{"compound": "intermediate in the aqueous cleavage of the Si-Br bond of Si(SiH3)3-Br (a cluster model of silicon after a halogen's etch) by HF", "system": "4 further explicit waters, etchant at 1 mol/L, associative path; at this point: adduct", "method": "ωB97M-V/SMD//B3LYP-D4", "WBI of the Si–Br bond to the leaving group": 0.27, "IAO-derived charge of the silicon center [e]": 0.42, "IAO charge q(Br) of the leaving atom [e]": -0.68, "Wiberg index of the Si–F bond just formed": 0.44}